Computed values

PBEsol ΔSCF on r2SCAN+rVV10 geometries predicts that a Cl atom (bonded to Al) of intact adsorbed AlCl3 on bare monoclinic HfO2(001) (coverage 0.95 per nm²) (remark: not checked against measurements; the surface is metastable, as it has a lower form; at best metastable, as a reacted form is lower) has a Cl 2p3/2 binding energy shift relative to Cl bonded to Al in gas-phase AlCl3 of -2.86 eV. HSE06 ΔSCF on r2SCAN+rVV10 geometries gives a Cl atom (bonded to 2 Zr of the surface) of reacted SiMe2Cl2 (split into C2H6ClSi (on O and Zr) and Cl (on Zr)) on clean m-ZrO2(-111) (at a coverage of 0.75/nm²) (remark: not checked against measurements; other products may be lower) a core-level Cl 2p3/2 binding-energy shift (relative to Cl bonded to Si in gaseous SiMe2Cl2) of -2.44 eV.